rev-vdW-DF2//r2SCAN+rVV10 gives the reaction MoOCl4 → MoOCl3* + Cl* at a full inhibitor layer of butanal (bound by butanal → C4H7O* + ½ H2; 5.6 per nm²), less one molecule per cell, on bare TiN(100) slab (1.78 nm² periodic slab model) (remark: not checked against measurements; from a constrained structure, not a true saddle) an apparent activation energy relative to the separated reactants of -2.31 eV and a TS energy on the inhibited surface relative to that on the uninhibited surface, each at its best site of 2.15 eV.

r2SCAN gives an O atom (bonded to 1 In and 2 Ga; 3.86 Å from the defect) at interstitial H (charge -1; as H on metal; nearest metals In at 1.8 Å, Zn at 2.0 Å, Zn at 2.4 Å, Zn at 2.5 Å and In at 3.2 Å) in amorphous InGaZnO4 of low density (5.24 g/cm³) (remark: such values missed their lab check; a learned potential made the glass; usually not the lowest form at this charge) a ¹⁷O NMR quadrupolar coupling parameter C_Q of 3.50 MHz and a quadrupolar asymmetry of 0.56.

HSE06 gives the K_{Si} defect in 3C-SiC (space group F-43m) a minimum K–C interatomic distance in charge state +1 of 2.33 Å, a displacement of K from the lattice site in charge state +1 of 0.04 Å, a minimum K–C interatomic distance in charge state 0 of 2.32 Å, a displacement of K from the lattice site in charge state 0 of 0.02 Å, a minimum K–C interatomic distance in charge state -1 of 2.28 Å and a displacement of K from the lattice site in charge state -1 of 0.24 Å.

transition-state theory on r2SCAN+rVV10 predicts that the reaction O-AlCl2* + H → O-AlCl* + HCl (ligand's removal by a hydrogen atom; following O-H* + AlCl3 → O-AlCl2* + HCl; the grafted Al is bonded to one O and one OH of the surface) on hydroxylated α-cristobalite SiO2(101) with 4.9 single silanols per nm² (1.63 nm² simulation cell) (remark: not checked against measurements) has a log10(rate/s⁻¹) per free site from the gas at 1 Torr, 100 °C of -7.5, a log10(rate/s⁻¹) per free site from the gas at 1 Torr, 200 °C of -4.8, a log10(rate/s⁻¹) per free site from the gas at 1 Torr, 300 °C of -3.0 and a log10(rate/s⁻¹) per free site from the gas at 1 Torr, 400 °C of -1.8.

r2SCAN+rVV10 predicts that pseudomorphic Re/Ir(110) has a lattice mismatch strain of the film against fcc (110) at the same volume per atom (positive if the film is stretched) of -1.2 %.

ωB97M-V//PBE0-D3(BJ) gives the gas-phase reaction NiCp2 + NH3 → NiCp(NH2) + CpH (remark: not checked against measurements) a reaction enthalpy at 298 K of 122.7 kJ/mol, a reaction Gibbs free energy at 298 K and 1 bar of 107 kJ/mol, a reaction Gibbs free energy at 500 K and 1 bar of 96 kJ/mol and a reaction Gibbs free energy at 700 K and 1 bar of 85 kJ/mol.

r2SCAN gives the Rh_{i} defect in α-Al2O3 (space group R-3c) (net spin moment: 2 μB for charge +1, 1 μB for charge 0) a ΔQ (+1/0) of 5.77 amu^½ Å and a maximum atomic displacement between charge states +1 and 0 of 0.48 Å.

transition-state theory on r2SCAN-D4//PBE0-D3(BJ) predicts that the gas-phase reaction TiCp2(OiPr)2 → TiCp2H(OiPr) + Me2CO (remark: not checked against measurements) has a log10 of the high-pressure-limit rate constant in s⁻¹ at 200 °C of -8.4, a log10 of the high-pressure-limit rate constant in s⁻¹ at 300 °C of -4.7 and a log10 of the high-pressure-limit rate constant in s⁻¹ at 400 °C of -2.0.

a collision-limit estimate on ωB97M-V//PBE0-D3(BJ) gives the gas-phase reaction GaMe2(dmae) → GaMe2 + dmae (dmae: 2-dimethylaminoethoxo) (remark: not checked against measurements) an upper-bound log10 k(p→∞) at 200 °C, with k in s⁻¹ of -30.0, an upper-bound log10 k(p→∞) at 300 °C, with k in s⁻¹ of -21.2 and an upper-bound log10 k(p→∞) at 400 °C, with k in s⁻¹ of -15.0.

r2SCAN+rVV10 gives one H2 molecule in organosilicate glass (SiCOH) with CH2 as a quarter of its bridges (modelled as Si32C16O48H32) (at one cell's bottleneck, in a ring of 7 Si and 7 O atoms, centred 2.48 Å from the nearest atom of the undisturbed glass, closest contact H to O 2.25 Å) (remark: not checked against measurements; the glass is a bond-switching model) an energy barrier for permeation from the gas phase to the highest saddle point on the most favourable path through the glass of 0.11 eV, an E_TS − E_min for diffusion (TS: highest point of the easiest path through the glass, min: lowest-energy site) of 0.23 eV and a ΔZPE (permeation barrier) of 0.10 eV.

r2SCAN+rVV10//rev-vdW-DF2 predicts that the reaction CH3CH* → CH3C* + H* on Si-terminated C54-TiSi2(111) (remark: the same calculation in rev-vdW-DF2 missed its lab check) has an E_TS − E_IS, with the adsorbed reactant as initial state of 0.64 eV.

harmonic transition-state theory on RPBE//rev-vdW-DF2 predicts that the reaction Ta((CH3)3CN)(N(CH3)2)(NH)* → Ta((CH3)3CN)(NH)* + N(CH3)2* on N-terminated ε-TaN(10-11) (remark: the saddle has no imaginary mode on a rigid slab; the barrier may be too low, as DFT didn't follow the whole path) has a lg(k_fwd/s⁻¹) at 200 °C of -0.9, a lg(k_fwd/s⁻¹) at 300 °C of 1.3, a lg(k_fwd/s⁻¹) at 400 °C of 2.9 and a log₁₀(k_−1/s⁻¹), reverse step, per site with θ = 1 for each reacting adsorbate, T = 300 °C of 5.3.

HISS gives oxygen vacancy near the GeO2/Ge(001) interface (4.9 Å from interface 2 on the amorphous GeO2 side, bonded to 2 Ge atoms, E_F at the valence-band top of Ge, relative to molecular O2) (remark: one site in one model; not converged with the cell's size; not checked against measurements) a defect formation energy in charge state +2 of 3.49 eV and a defect formation energy in charge state +1 of 3.44 eV.

B3LYP-D4/C-PCM predicts that the transition state in the aqueous cleavage of the Si-C bond of Si(CH2SiH3)2(OH)-CH2SiH3 (a cluster model of SiC or SiCO) by water (3 further explicit waters, in pure water, direct path with no adduct; at this point: Si-O forms, Si-C breaks and H transfer) has a Si(central)–C(leaving) bond length of 2.735 Å, an imaginary-mode frequency ν_i (magnitude) of 380 cm^-1, a Si-O distance (forming bond) of 1.790 Å and an angle between the incoming and leaving groups at the reaction center of 166 °.

ωB97M-V/C-PCM//B3LYP-D4 predicts that Ge-Si bond breaking by F⁻(aq) in SiGe modeled as a Ge(SiH3)(OH)2-SiH3 cluster (no further explicit waters, etchant at 1 mol/L, associative path) (remark: this method missed its lab check; with so few waters the separated reactants lie too high, so the etchant seems too reactive) has a reactant-complex free energy at 25 °C, referenced to the free reactants of -23.0 kJ/mol, a relative Gibbs energy of TS1 (Ge-F formation, 25 °C, separated reactants taken as zero) of -12.2 kJ/mol, a free energy of intermediate 1 (adduct) at 25 °C with respect to the separated reactants of -31.0 kJ/mol, a Gibbs energy of the Ge–Si cleavage transition state (TS2) at 25 °C measured from the reactants at infinite separation of 38.2 kJ/mol, a Gibbs energy of the 2nd intermediate with respect to the infinitely separated reactants at 25 °C (bond ruptured, new group attached to the centre) of 34.0 kJ/mol and a Gibbs free energy of TS3 (H transfer) relative to the separated reactants at 25 °C of 51.0 kJ/mol.

HISS gives a gallium dangling bond back-bonded to three nitrogen atoms near the interface of SiO2 with the (1-100) surface of GaN (GaN side of interface 1, d = 0.6 Å) (remark: one site in one model; one charge is only metastable; the same calculation in HSE06 failed its lab check on Si and SiC) an E(0/-1) − E_V, with E_V of GaN of 4.31 eV.

optB88-vdW//rev-vdW-DF2 predicts that Ru(Me-amd)(CO)2 adsorbed on Al-terminated RuAl(100) (Me-amd: N,N'-dimethylacetamidinate) (remark: the same calculation in rev-vdW-DF2 missed its lab check; some starts fell apart, so it may be short-lived) has a ΔE_f (vs. Ru(s), CH4(g), NH3(g), H2O(g), H2(g)) of 4.85 eV.

PBEsol predicts that t-phase ZrO2 (P42/nmc) with 18.8% Yb (cation-site basis) and 4.69% compensating O vacancies (O-site basis) (unstressed, disorder represented by a single Zr26Yb6O61 quasirandom cell) (remark: not checked against measurements; nearer to cubic than to tetragonal) has a minimum pseudocubic lattice parameter of 5.115 Å, a median of the three pseudocubic lattice parameters of 5.115 Å and a longest edge of the pseudocubic cell of 5.120 Å.

r2SCAN+rVV10 predicts that a free-standing (001) film of 8 cation layers cut from monoclinic (P21/c) HfO2 (with 2 × (O replaced by 2 F) on each face per 26 Å² cell) (remark: not checked against measurements) has an average bond length in cation layer 1 from the surface (averaged over both surfaces) of 2.074 Å, an average bond length in cation layer 2 from the surface (averaged over both surfaces) of 2.128 Å, an average bond length in cation layer 3 from the surface (averaged over both surfaces) of 2.125 Å and an average bond length in cation layer 4 from the surface (averaged over both surfaces) of 2.125 Å.

B2GP-PLYP-D3(BJ)//ωB97X-D3(BJ) predicts that the gas-phase dissociative electron attachment e⁻ + CoMe(CO)3 → Co(CO)3⁻ + CH3 (remark: not checked against measurements; the double hybrid and the other functionals disagree; a ground state's spin is unsure) has a thermodynamic threshold (T = 0 K) of -2.09 eV.

transition-state theory on optB88-vdW//r2SCAN+rVV10 predicts that the reaction CH3O3S* + H2O → MeSO3H + OH* at a full inhibitor layer of methanesulfonic acid (bound by MeSO3H + NH2* → CH3SO3* + NH3; 3.4 per nm²) on amorphous Si3N4 with surface densities of 4.3 NH2 and 4.3 NH per nm² (surface cell area 1.16 nm², p = 10 Pa) (remark: r2SCAN+rVV10 missed its lab check on layers' densities and losses; its edge-sharing tetrahedra may be unusually reactive; one patch of a glass that a learned potential made; the loss may only thin the layer; the slab has a lower form) has a base-10 logarithm of the per-site net rate in s⁻¹ at 150 °C, assuming no competing reactions of -13.3, a base-10 logarithm of the per-site net rate in s⁻¹ at 250 °C, assuming no competing reactions of -10.7, a base-10 logarithm of the per-site net rate in s⁻¹ at 350 °C, assuming no competing reactions of -8.8 and a base-10 logarithm of the per-site net rate in s⁻¹ at 450 °C, assuming no competing reactions of -7.5.

ωB97M-V//PBE0-D3(BJ) in PySCF gives the gas-phase reaction InH2(OMe) → InH + MeOH (remark: not checked against measurements) a reaction enthalpy at 298 K of 38.0 kJ/mol.

RPBE//rev-vdW-DF2 predicts that cleavage of iodine from surface-bound SiF3I, with SiF3 and I both staying adsorbed, on NbSi2(10-12) terminated by silicon (remark: the reactant is unbound in this method, so this means little) has an E_TS − E_IS, with the adsorbed reactant as initial state of 0.22 eV.

HSE06 (relaxed in HSE06) + transition-state theory with r2SCAN prefactors gives an O vacancy in amorphous Ga-Zn oxide (Ga:Zn = 1:1) (162-atom sample no. 3) (remark: a learned potential made the glass; not checked against measurements) an E_a of defect diffusion in charge state +2, 100–400 °C of 1.59 eV and a log10 of the diffusion prefactor in cm²/s (charge +2, 100 to 400 °C) of 0.2.